DFT (r2SCAN) gives an In atom (bonded to 5 O; to 6 O without the defect; 2.36 Å from the defect) at an O vacancy (charge 0; the missing O was bonded to 3 In and 1 Zn; nearest metals In at 1.6 Å, In at 2.1 Å, In at 2.4 Å, Zn at 2.7 Å and In at 3.7 Å) in indium zinc oxide (amorphous, 2 In per 1 Zn) (remark: not checked against measurements; a learned potential made the glass; it may ionize in a larger cell; with the core hole its sign may differ) an initial-state In 1s binding-energy shift (relative to its element's mean in the defect-free film) of 0.38 eV and an initial-state In 1s binding-energy shift (relative to the same atom without the defect) of 0.34 eV.